r2SCAN run on AlZn2CuS4(102) in #121 finished: surface energy σ = 0.64 J/m^2
r2SCAN+rVV10 run on PbLa2Te4 in C2/m, (100) surface (remark: may be polar) finished: surface energy σ = 0.54 J/m^2
r2SCAN run on HfY3N4(201) in #65 finished: surface energy σ = 1.22 J/m^2
r2SCAN run on Sc3SeS2(20-21) in #194 finished: surface energy σ = 0.90 J/m^2